Calculations on a Ga atom (with a share of the trapped electrons; neighbours O at 1.87, 1.90 and 1.92 Å; nearest metal In at 2.64 Å; 1.58 Å from the defect) at an O vacancy (charge 0; the missing O was bonded to 1 In and 2 Ga; nearest metals Ga at 1.6 Å, In at 1.7 Å, Ga at 2.5 Å, Zn at 3.0 Å and Ga at 3.5 Å) in amorphous InGaZnO4 of low density (5.53 g/cm³) with HSE06 on r²SCAN geometries (remark: such values missed their lab check; a learned potential made the glass) yield a C_Q(⁷¹Ga) of -16.0 MHz and an asymmetry parameter η of the electric field gradient tensor of 0.72.
With optB88-vdW//r²SCAN+rVV10, we obtain for Mo(CO)6 adsorbed on a full inhibitor layer of methanesulfonic acid (bound by MeSO3H + OH* → CH3SO3* + H2O; 3.4 per nm²) on amorphous SiO2 with 4.1×10¹⁴ OH/cm² (1.45 nm² supercell) (remark: not checked against measurements; one patch of a glass that a learned potential made; the slab has a lower form) an adsorption energy of the intact molecule, negative when bound of -0.78 eV.